Computed values

BEEF-vdW on rev-vdW-DF2 geometries run on adsorbate-free Ir(111) surface, ordered monolayer of the alcohol C8H18O (R-OH → RO* + ½ H2, R = octyl), 3.93 molecules per nm², 1 per cell (remark: not checked against measurements; a thicker slab probably binds a little more strongly) finished: energy of reaction per attached molecule starting from the unfunctionalised substrate and the gas (negative if downhill) = -0.17 eV
rev-vdW-DF2 run on bare RuAl(110), ordered monolayer of the carboxylic acid C8H8O2 (R-COOH → RCOO* + ½ H2, R = benzyl), 3.19 molecules per nm², 2 per cell (remark: not checked against measurements; r2SCAN+rVV10's magnetism here may be an artefact; a ring has leant over, and binds through its carbons) finished: energy of reaction per attached molecule starting from the unfunctionalised substrate and the gas (negative if downhill) = -2.05 eV, grafting energy per unit area from the vapour onto the ungrafted surface (negative = favourable) = -6.5 eV/nm²
optB88-vdW on rev-vdW-DF2 geometries run on adsorbate-free Pt(111) surface, ordered monolayer of the phosphonic acid C11H23O3P (R-PO(OH)2 → RPO3H* + ½ H2, R = undec-10-enyl), 4.28 molecules per nm², 2 per cell (remark: not checked against measurements) finished: energy of reaction per attached molecule starting from the unfunctionalised substrate and the gas (negative if downhill) = -2.04 eV
rev-vdW-DF2 run on clean rutile SnO2 (110) surface, ordered monolayer of the alcohol C4H10O (R-OH → RO* + H*, R = butyl, H* on a surface anion), 3.11 molecules per nm², 2 per cell (remark: not checked against measurements; sensitive to the slab's thickness) finished: energy of reaction per attached molecule starting from the unfunctionalised substrate and the gas (negative if downhill) = -1.97 eV, grafting energy per unit area from the vapour onto the ungrafted surface (negative = favourable) = -6.1 eV/nm²
rev-vdW-DF2 run on adsorbate-free Al(111) surface, ordered monolayer of the thiol C11H22S (R-SH → RS* + ½ H2, R = undec-10-enyl), 3.63 molecules per nm², 1 per cell (remark: not checked against measurements; a thicker slab binds a little more weakly) finished: energy of reaction per attached molecule starting from the unfunctionalised substrate and the gas (negative if downhill) = -2.06 eV, grafting energy per unit area from the vapour onto the ungrafted surface (negative = favourable) = -7.5 eV/nm²
optB88-vdW on rev-vdW-DF2 geometries run on clean (100) facet of MgO, ordered monolayer of the thiol C18H38S (R-SH → RS* + H*, R = octadecyl, H* on a surface anion), 4.55 molecules per nm², 2 per cell (remark: not checked against measurements; protons moved, so the layer isn't quite the equation's product) finished: energy of reaction per attached molecule starting from the unfunctionalised substrate and the gas (negative if downhill) = -2.69 eV
BEEF-vdW on rev-vdW-DF2 geometries run on bare hexagonal La2O3(0001), ordered monolayer of the carboxylic acid C19H38O2 (R-COOH → RCOO* + H*, R = octadecyl, H* on a surface anion), 3.74 molecules per nm², 2 per cell (remark: not checked against measurements; includes a rearrangement of the surface) finished: energy of reaction per attached molecule starting from the unfunctionalised substrate and the gas (negative if downhill) = -2.66 eV
BEEF-vdW on rev-vdW-DF2 geometries run on bare TiN(100), ordered monolayer of the thiol C11H22S (R-SH → RS* + ½ H2, R = undec-10-enyl), 4.48 molecules per nm², 2 per cell (remark: not checked against measurements) finished: energy of reaction per attached molecule starting from the unfunctionalised substrate and the gas (negative if downhill) = -1.58 eV, WF of the uncoated surface = 3.14 eV
optB88-vdW on rev-vdW-DF2 geometries run on 4H-SiC(0001), with one OH on each top Si atom, ordered monolayer of the silanetriol C11H26O3Si (O-H* + R-Si(OH)3 → O-Si(OH)2R* + H2O, R = undecyl), 4.88 molecules per nm², 2 per cell (remark: not checked against measurements; on the hexagonally stacked one of this polytype's two terraces; the silanes aren't cross-linked) finished: energy of reaction per attached molecule starting from the unfunctionalised substrate and the gas (negative if downhill) = -1.14 eV
optB88-vdW on rev-vdW-DF2 geometries run on hydroxylated α-Al2O3(0001) (15.3 bridging OH/nm²), ordered monolayer of the aminosilane C15H36N2Si (O-H* + R-SiMe2(NMe2) → O-SiMe2R* + HNMe2, R = 11-aminoundecyl), 2.04 molecules per nm², 2 per cell (remark: not checked against measurements) finished: energy of reaction per attached molecule starting from the unfunctionalised substrate and the gas (negative if downhill) = -1.55 eV
r2SCAN+rVV10 on rev-vdW-DF2 geometries run on clean rutile TiO2 (110) surface, ordered monolayer of the phosphonic acid C12H11O3P (R-PO(OH)2 → RPO3H* + H*, R = biphenyl-4-yl, H* on a surface anion), 5.23 molecules per nm², 2 per cell (remark: not checked against measurements; sensitive to the slab's thickness; not every molecule is bonded to the surface; protons moved, so the layer isn't quite the equation's product) finished: energy of reaction per attached molecule starting from the unfunctionalised substrate and the gas (negative if downhill) = -2.60 eV
BEEF-vdW on rev-vdW-DF2 geometries run on adsorbate-free Ag(111) surface, ordered monolayer of the alkyne C12H5F17 (R-C≡CH → RCC* + ½ H2, R = 1H,1H,2H,2H-perfluorodecyl), 2.78 molecules per nm², 1 per cell (remark: not checked against measurements) finished: energy of reaction per attached molecule starting from the unfunctionalised substrate and the gas (negative if downhill) = -0.53 eV, WF of the uncoated surface = 4.65 eV
rev-vdW-DF2 run on bare WC(0001), ending in W, ordered monolayer of the thiol C18H38S (R-SH → RS* + ½ H2, R = octadecyl), 5.47 molecules per nm², 2 per cell (remark: not checked against measurements) finished: energy of reaction per attached molecule starting from the unfunctionalised substrate and the gas (negative if downhill) = -3.64 eV, grafting energy per unit area from the vapour onto the ungrafted surface (negative = favourable) = -19.9 eV/nm², WF of the uncoated surface = 5.15 eV
BEEF-vdW on rev-vdW-DF2 geometries run on bare tetragonal SrTiO3(001), TiO2-ended, ordered monolayer of the carboxylic acid C7H6O2 (R-COOH → RCOO* + H*, R = phenyl, H* on a surface anion), 2.2 molecules per nm², 2 per cell (remark: not checked against measurements) finished: energy of reaction per attached molecule starting from the unfunctionalised substrate and the gas (negative if downhill) = -2.12 eV
optB88-vdW on rev-vdW-DF2 geometries run on bare Pd(111), ordered monolayer of the amine C6H7N (R-NH2 → RNH2*, R = phenyl), 5.09 molecules per nm², 2 per cell (remark: not checked against measurements; r2SCAN+rVV10's magnetism here may be an artefact; not every molecule is bonded to the surface; without spin, though the layer may be magnetic) finished: energy of reaction per attached molecule starting from the unfunctionalised substrate and the gas (negative if downhill) = -1.13 eV
BEEF-vdW on rev-vdW-DF2 geometries run on adsorbate-free Au(111) surface, ordered monolayer of the carboxylic acid C11H5F17O2 (R-COOH → RCOO* + ½ H2, R = 1H,1H,2H,2H-perfluorodecyl), 2.75 molecules per nm², 1 per cell (remark: not checked against measurements; without the herringbone reconstruction) finished: energy of reaction per attached molecule starting from the unfunctionalised substrate and the gas (negative if downhill) = -0.21 eV, WF of the uncoated surface = 5.37 eV